Relaxed structures from a DFT study of CH3CH2C adsorbed on Al-terminated Ni2Al3(10-11)

They can include metastable forms and reference structures, such as a clean host or a free molecule. Learned potentials proposed many of the starting structures, and made any amorphous part.

A slab (Al60C3H5Ni30), relaxed in rev-vdW-DF2 with the first 50 atoms held:
98
Lattice="11.7163 0 0 -5.5533 10.3166 0 0 0 25" pbc="T T F"
Al 5.361 1.13 6
Al 1.908 3.193 6
Al -1.546 5.256 6
Al 6.716 7.32 6
Al 3.262 9.383 6
Al 2.685 0.572 6.107
Al 8.154 1.882 6.054
Al -0.769 2.635 6.107
Al 4.7 3.946 6.054
Al 7.493 4.698 6.107
Al 1.246 6.009 6.054
Al 4.039 6.762 6.107
Al -2.208 8.072 6.054
Al 0.585 8.825 6.107
Al 6.055 10.136 6.054
Ni 9.837 0.777 7.418
Ni 6.383 2.841 7.418
Ni 2.929 4.904 7.418
Ni -0.524 6.967 7.418
Ni -3.978 9.031 7.418
Ni 7.162 0.221 7.528
Ni 3.708 2.284 7.528
Ni 0.254 4.348 7.528
Ni -3.2 6.411 7.528
Ni 5.063 8.474 7.528
Al 2.598 0.427 8.839
Al -0.856 2.49 8.839
Al 7.407 4.553 8.839
Al 3.953 6.617 8.839
Al 0.499 8.68 8.839
Al 5.391 1.179 8.892
Al 8.184 1.932 8.946
Al 1.937 3.243 8.892
Al 4.73 3.995 8.946
Al -1.517 5.306 8.892
Al 1.276 6.059 8.946
Al 6.746 7.369 8.892
Al -2.178 8.122 8.946
Al 3.292 9.433 8.892
Al 6.085 10.185 8.946
Ni 7.074 0.074 10.257
Ni 3.62 2.138 10.257
Ni 0.166 4.201 10.257
Ni -3.287 6.264 10.257
Ni 4.975 8.328 10.257
Ni 0.945 1.582 10.366
Ni 9.207 3.645 10.366
Ni 5.753 5.708 10.366
Ni 2.299 7.771 10.366
Ni -1.155 9.835 10.366
Al 8.11 1.796 11.641
Al 4.649 3.855 11.642
Al 1.191 5.92 11.641
Al -2.264 7.993 11.64
Al 2.617 0.449 11.712
Al -0.844 2.519 11.715
Al 7.422 4.568 11.71
Al 3.971 6.647 11.718
Al 0.505 8.7 11.709
Al 6.002 10.046 11.652
Al 5.418 1.217 11.767
Al 1.959 3.28 11.769
Al -1.497 5.348 11.767
Al 6.763 7.404 11.792
Al 3.315 9.467 11.783
Ni 9.894 0.869 13.237
Ni 0.837 1.401 13.215
Ni 9.082 3.473 13.204
Ni 5.638 5.516 13.17
Ni 2.185 7.578 13.169
Ni -3.925 9.124 13.236
Ni -1.244 9.643 13.201
Ni 6.452 2.904 13.274
Ni 2.969 4.969 13.284
Ni -0.5 7.058 13.272
Al 8.026 1.577 14.434
Al 4.557 3.667 14.425
Al 1.07 5.751 14.423
Al -2.414 7.815 14.43
Al 5.92 9.908 14.446
Al 2.731 0.612 14.474
Al 5.368 1.096 14.471
Al -0.754 2.692 14.48
Al 1.891 3.166 14.486
Al 7.495 4.787 14.482
Al -1.576 5.244 14.469
Al 4.046 6.77 14.456
Al 6.634 7.344 14.505
Al 0.666 8.87 14.48
Al 3.333 9.316 14.486
C 4.985 8.321 15.423
C 4.969 8.372 16.979
H 6.143 10.197 17.231
H -4.611 8.7 17.306
H 4.025 8.821 17.34
H 4.98 7.347 17.394
C 6.138 9.149 17.587
H 6.082 9.177 18.686

A slab (Al60C3H5Ni30), relaxed in rev-vdW-DF2 with the first 50 atoms held:
98
Lattice="11.7163 0 0 -5.5533 10.3166 0 0 0 25" pbc="T T F"
Al 5.361 1.13 6
Al 1.908 3.193 6
Al -1.546 5.256 6
Al 6.716 7.32 6
Al 3.262 9.383 6
Al 2.685 0.572 6.107
Al 8.154 1.882 6.054
Al -0.769 2.635 6.107
Al 4.7 3.946 6.054
Al 7.493 4.698 6.107
Al 1.246 6.009 6.054
Al 4.039 6.762 6.107
Al -2.208 8.072 6.054
Al 0.585 8.825 6.107
Al 6.055 10.136 6.054
Ni 9.837 0.777 7.418
Ni 6.383 2.841 7.418
Ni 2.929 4.904 7.418
Ni -0.524 6.967 7.418
Ni -3.978 9.031 7.418
Ni 7.162 0.221 7.528
Ni 3.708 2.284 7.528
Ni 0.254 4.348 7.528
Ni -3.2 6.411 7.528
Ni 5.063 8.474 7.528
Al 2.598 0.427 8.839
Al -0.856 2.49 8.839
Al 7.407 4.553 8.839
Al 3.953 6.617 8.839
Al 0.499 8.68 8.839
Al 5.391 1.179 8.892
Al 8.184 1.932 8.946
Al 1.937 3.243 8.892
Al 4.73 3.995 8.946
Al -1.517 5.306 8.892
Al 1.276 6.059 8.946
Al 6.746 7.369 8.892
Al -2.178 8.122 8.946
Al 3.292 9.433 8.892
Al 6.085 10.185 8.946
Ni 7.074 0.074 10.257
Ni 3.62 2.138 10.257
Ni 0.166 4.201 10.257
Ni -3.287 6.264 10.257
Ni 4.975 8.328 10.257
Ni 0.945 1.582 10.366
Ni 9.207 3.645 10.366
Ni 5.753 5.708 10.366
Ni 2.299 7.771 10.366
Ni -1.155 9.835 10.366
Al 8.11 1.796 11.641
Al 4.649 3.855 11.641
Al 1.191 5.921 11.641
Al -2.263 7.992 11.641
Al 6.002 10.047 11.65
Al 2.618 0.451 11.714
Al -0.844 2.519 11.714
Al 7.422 4.569 11.711
Al 3.971 6.647 11.719
Al 0.506 8.701 11.711
Al 5.418 1.216 11.767
Al 1.96 3.281 11.768
Al -1.497 5.348 11.767
Al 6.764 7.405 11.788
Al 3.314 9.466 11.787
Ni 9.892 0.871 13.236
Ni 0.838 1.403 13.212
Ni 9.081 3.473 13.203
Ni 5.635 5.517 13.17
Ni 2.187 7.577 13.17
Ni -3.921 9.123 13.236
Ni -1.246 9.642 13.203
Ni 6.452 2.903 13.274
Ni 2.97 4.971 13.286
Ni -0.502 7.057 13.274
Al 8.026 1.579 14.435
Al 4.556 3.666 14.422
Al 1.068 5.749 14.421
Al -2.413 7.816 14.435
Al 5.921 9.911 14.434
Al 2.727 0.611 14.48
Al 5.366 1.095 14.47
Al -0.754 2.692 14.48
Al 1.892 3.167 14.485
Al 7.493 4.787 14.483
Al -1.58 5.244 14.47
Al 4.046 6.774 14.461
Al 6.63 7.344 14.497
Al 0.664 8.867 14.483
Al 3.326 9.318 14.496
C 4.988 8.345 15.418
C 5.032 8.417 16.971
H 6.079 8.5 17.322
H 4.533 9.339 17.328
H 4.887 6.277 17.371
H 3.319 7.13 17.382
C 4.383 7.215 17.661
H 4.434 7.296 18.758

A slab (Al60C3H5Ni30), relaxed in rev-vdW-DF2 with the first 50 atoms held:
98
Lattice="11.7163 0 0 -5.5533 10.3166 0 0 0 25" pbc="T T F"
Al 5.361 1.13 6
Al 1.908 3.193 6
Al -1.546 5.256 6
Al 6.716 7.32 6
Al 3.262 9.383 6
Al 2.685 0.572 6.107
Al 8.154 1.882 6.054
Al -0.769 2.635 6.107
Al 4.7 3.946 6.054
Al 7.493 4.698 6.107
Al 1.246 6.009 6.054
Al 4.039 6.762 6.107
Al -2.208 8.072 6.054
Al 0.585 8.825 6.107
Al 6.055 10.136 6.054
Ni 9.837 0.777 7.418
Ni 6.383 2.841 7.418
Ni 2.929 4.904 7.418
Ni -0.524 6.967 7.418
Ni -3.978 9.031 7.418
Ni 7.162 0.221 7.528
Ni 3.708 2.284 7.528
Ni 0.254 4.348 7.528
Ni -3.2 6.411 7.528
Ni 5.063 8.474 7.528
Al 2.598 0.427 8.839
Al -0.856 2.49 8.839
Al 7.407 4.553 8.839
Al 3.953 6.617 8.839
Al 0.499 8.68 8.839
Al 5.391 1.179 8.892
Al 8.184 1.932 8.946
Al 1.937 3.243 8.892
Al 4.73 3.995 8.946
Al -1.517 5.306 8.892
Al 1.276 6.059 8.946
Al 6.746 7.369 8.892
Al -2.178 8.122 8.946
Al 3.292 9.433 8.892
Al 6.085 10.185 8.946
Ni 7.074 0.074 10.257
Ni 3.62 2.138 10.257
Ni 0.166 4.201 10.257
Ni -3.287 6.264 10.257
Ni 4.975 8.328 10.257
Ni 0.945 1.582 10.366
Ni 9.207 3.645 10.366
Ni 5.753 5.708 10.366
Ni 2.299 7.771 10.366
Ni -1.155 9.835 10.366
Al 8.103 1.792 11.641
Al 4.645 3.857 11.642
Al 1.191 5.929 11.641
Al 6.012 10.048 11.64
Al 2.609 0.454 11.713
Al -0.841 2.505 11.709
Al 7.425 4.584 11.719
Al 3.959 6.637 11.71
Al -2.262 7.983 11.652
Al 0.519 8.704 11.715
Al 5.413 1.216 11.769
Al 1.957 3.284 11.767
Al -1.498 5.343 11.783
Al 6.768 7.401 11.792
Al 3.32 9.47 11.767
Ni 0.819 1.411 13.201
Ni 9.091 3.452 13.169
Ni 5.639 5.515 13.17
Ni -0.471 7.061 13.237
Ni 2.208 7.58 13.203
Ni -3.921 9.122 13.237
Ni -1.263 9.653 13.216
Ni 9.906 0.841 13.273
Ni 6.422 2.905 13.284
Ni 2.953 4.995 13.274
Al 8.011 1.604 14.423
Al 4.523 3.687 14.424
Al 1.039 5.752 14.434
Al -2.345 7.843 14.446
Al 5.927 9.832 14.431
Al 2.699 0.631 14.475
Al 5.346 1.101 14.486
Al -0.768 2.727 14.481
Al 1.874 3.183 14.471
Al 7.497 4.706 14.457
Al -1.639 5.286 14.487
Al 4.117 6.806 14.483
Al 6.776 7.258 14.506
Al 0.63 8.865 14.48
Al 3.266 9.351 14.469
C -3.298 6.266 15.424
C -3.246 6.276 16.98
H -2.022 8.069 17.225
H -2.465 5.581 17.342
H -3.777 8.37 17.306
H 7.522 5.888 17.396
C -2.984 7.657 17.584
H -2.932 7.618 18.683

A slab (Al60C3H5Ni30), relaxed in rev-vdW-DF2 with the first 50 atoms held:
98
Lattice="11.7163 0 0 -5.5533 10.3166 0 0 0 25" pbc="T T F"
Al 5.361 1.13 6
Al 1.908 3.193 6
Al -1.546 5.256 6
Al 6.716 7.32 6
Al 3.262 9.383 6
Al 2.685 0.572 6.107
Al 8.154 1.882 6.054
Al -0.769 2.635 6.107
Al 4.7 3.946 6.054
Al 7.493 4.698 6.107
Al 1.246 6.009 6.054
Al 4.039 6.762 6.107
Al -2.208 8.072 6.054
Al 0.585 8.825 6.107
Al 6.055 10.136 6.054
Ni 9.837 0.777 7.418
Ni 6.383 2.841 7.418
Ni 2.929 4.904 7.418
Ni -0.524 6.967 7.418
Ni -3.978 9.031 7.418
Ni 7.162 0.221 7.528
Ni 3.708 2.284 7.528
Ni 0.254 4.348 7.528
Ni -3.2 6.411 7.528
Ni 5.063 8.474 7.528
Al 2.598 0.427 8.839
Al -0.856 2.49 8.839
Al 7.407 4.553 8.839
Al 3.953 6.617 8.839
Al 0.499 8.68 8.839
Al 5.391 1.179 8.892
Al 8.184 1.932 8.946
Al 1.937 3.243 8.892
Al 4.73 3.995 8.946
Al -1.517 5.306 8.892
Al 1.276 6.059 8.946
Al 6.746 7.369 8.892
Al -2.178 8.122 8.946
Al 3.292 9.433 8.892
Al 6.085 10.185 8.946
Ni 7.074 0.074 10.257
Ni 3.62 2.138 10.257
Ni 0.166 4.201 10.257
Ni -3.287 6.264 10.257
Ni 4.975 8.328 10.257
Ni 0.945 1.582 10.366
Ni 9.207 3.645 10.366
Ni 5.753 5.708 10.366
Ni 2.299 7.771 10.366
Ni -1.155 9.835 10.366
Al 4.656 3.859 11.641
Al 1.195 5.919 11.642
Al -2.263 7.984 11.641
Al 5.998 10.056 11.64
Al 2.604 0.446 11.709
Al 8.101 1.793 11.652
Al -0.837 2.513 11.713
Al 7.419 4.582 11.714
Al 3.967 6.632 11.71
Al 0.517 8.71 11.719
Al 5.414 1.214 11.784
Al 1.964 3.28 11.767
Al -1.495 5.343 11.769
Al 6.765 7.412 11.767
Al 3.309 9.467 11.791
Ni 9.891 0.871 13.237
Ni 0.855 1.39 13.201
Ni 6.44 2.932 13.237
Ni 9.099 3.463 13.217
Ni 5.627 5.537 13.203
Ni 2.184 7.579 13.17
Ni -1.269 9.641 13.169
Ni 2.998 4.967 13.274
Ni -0.486 7.032 13.283
Ni -3.955 9.122 13.273
Al 8.017 1.652 14.445
Al 4.573 3.641 14.434
Al 1.103 5.73 14.424
Al -2.385 7.813 14.422
Al 5.848 9.879 14.432
Al 2.765 0.616 14.481
Al 5.431 1.063 14.488
Al -0.723 2.676 14.474
Al 1.914 3.159 14.47
Al 7.508 4.758 14.479
Al -1.563 5.229 14.486
Al 4.041 6.851 14.483
Al 6.685 7.309 14.469
Al 0.59 8.831 14.457
Al 3.179 9.408 14.505
C 7.08 0.065 15.423
C 7.069 0.112 16.979
H 7.982 2.082 17.224
H 6.075 0.426 17.347
H 9.142 0.729 17.292
H 1.671 9.414 17.392
C 8.125 1.044 17.579
H 8.075 1.065 18.678

A slab (Al60C3H5Ni30), relaxed in rev-vdW-DF2 with the first 50 atoms held:
98
Lattice="11.7163 0 0 -5.5533 10.3166 0 0 0 25" pbc="T T F"
Al 5.361 1.13 6
Al 1.908 3.193 6
Al -1.546 5.256 6
Al 6.716 7.32 6
Al 3.262 9.383 6
Al 2.685 0.572 6.107
Al 8.154 1.882 6.054
Al -0.769 2.635 6.107
Al 4.7 3.946 6.054
Al 7.493 4.698 6.107
Al 1.246 6.009 6.054
Al 4.039 6.762 6.107
Al -2.208 8.072 6.054
Al 0.585 8.825 6.107
Al 6.055 10.136 6.054
Ni 9.837 0.777 7.418
Ni 6.383 2.841 7.418
Ni 2.929 4.904 7.418
Ni -0.524 6.967 7.418
Ni -3.978 9.031 7.418
Ni 7.162 0.221 7.528
Ni 3.708 2.284 7.528
Ni 0.254 4.348 7.528
Ni -3.2 6.411 7.528
Ni 5.063 8.474 7.528
Al 2.598 0.427 8.839
Al -0.856 2.49 8.839
Al 7.407 4.553 8.839
Al 3.953 6.617 8.839
Al 0.499 8.68 8.839
Al 5.391 1.179 8.892
Al 8.184 1.932 8.946
Al 1.937 3.243 8.892
Al 4.73 3.995 8.946
Al -1.517 5.306 8.892
Al 1.276 6.059 8.946
Al 6.746 7.369 8.892
Al -2.178 8.122 8.946
Al 3.292 9.433 8.892
Al 6.085 10.185 8.946
Ni 7.074 0.074 10.257
Ni 3.62 2.138 10.257
Ni 0.166 4.201 10.257
Ni -3.287 6.264 10.257
Ni 4.975 8.328 10.257
Ni 0.945 1.582 10.366
Ni 9.207 3.645 10.366
Ni 5.753 5.708 10.366
Ni 2.299 7.771 10.366
Ni -1.155 9.835 10.366
Al 8.099 1.794 11.641
Al 4.644 3.866 11.64
Al -2.252 7.986 11.641
Al 6.003 10.045 11.642
Al 2.613 0.441 11.71
Al -0.838 2.52 11.719
Al 7.413 4.573 11.709
Al 1.194 5.919 11.652
Al 3.971 6.639 11.713
Al 0.511 8.709 11.715
Al 5.411 1.222 11.767
Al 1.955 3.278 11.791
Al -1.494 5.34 11.784
Al 6.773 7.407 11.767
Al 3.314 9.469 11.769
Ni 0.829 1.389 13.17
Ni 9.093 3.451 13.169
Ni 2.983 4.998 13.237
Ni 5.664 5.516 13.201
Ni -0.467 7.059 13.237
Ni 2.191 7.59 13.216
Ni -1.28 9.664 13.203
Ni 9.876 0.842 13.283
Ni 6.407 2.932 13.273
Ni -3.909 9.094 13.274
Al 7.977 1.623 14.422
Al 4.494 3.689 14.431
Al 1.11 5.779 14.446
Al -2.335 7.767 14.434
Al 5.911 9.857 14.424
Al 2.687 0.66 14.482
Al 5.331 1.118 14.469
Al -0.764 2.641 14.457
Al 1.825 3.217 14.504
Al 7.573 4.743 14.481
Al -1.476 5.189 14.488
Al 4.085 6.802 14.474
Al 6.723 7.286 14.471
Al 0.6 8.883 14.479
Al 3.245 9.356 14.486
C 0.173 4.191 15.423
C 0.162 4.236 16.979
H 1.147 6.17 17.229
H -0.822 4.585 17.346
H 2.255 4.774 17.298
H 0.279 3.216 17.391
C 1.25 5.126 17.583
H 1.196 5.149 18.682
